Computed values

At the DFT (r2SCAN) level, Co3Zr on a-ZrO2 (remark: a learned potential made the glass) shows a vacuum work function of the separated metal slab of 3.74 eV and an unrelaxed W_sep of 3.15 J/m².

According to DFT (r2SCAN), Ag3Hf on a-Al2O3 (remark: a learned potential made the glass) has a vacuum work function of the separated metal slab of 3.91 eV and an unrelaxed W_sep of 1.08 J/m².

According to DFT (r2SCAN), Pt3Zr on a-ZrO2 (remark: a learned potential made the glass) has a vacuum work function of the separated metal slab of 4.32 eV and an unrelaxed W_sep of 2.25 J/m².

At the DFT (r2SCAN) level, Pt3Hf on a-HfO2 (remark: a learned potential made the glass) shows a vacuum work function of the separated metal slab of 4.39 eV and an unrelaxed W_sep of 2.33 J/m².

According to DFT (r2SCAN), Sc3Mn on a-ZrO2 (remark: a learned potential made the glass) has a vacuum work function of the separated metal slab of 3.18 eV and an unrelaxed W_sep of 4.36 J/m².

According to DFT (r2SCAN), FeGa on amorphous HfO2 (remark: a learned potential made the glass) has a vacuum work function of the separated metal slab of 4.45 eV and an unrelaxed W_sep of 0.935 J/m².

According to DFT (r2SCAN), MoOs on a-HfO2 (remark: a learned potential made the glass) has a vacuum work function of the separated metal slab of 4.13 eV and an unrelaxed W_sep of 2.70 J/m².

At the DFT (r2SCAN) level, PtSr on a-ZrO2 (remark: a learned potential made the glass) shows a vacuum work function of the separated metal slab of 2.60 eV and an unrelaxed W_sep of 2.28 J/m².